Computed values

At the ωB97X-D3(BJ) level, gaseous Te(SMe)2⁻ (doublet, anion of: bis(methanethiolato)tellurium) shows a center-to-ligand Te-S separation of 2.559 angstrom and a S–Te–S angle of 148 °.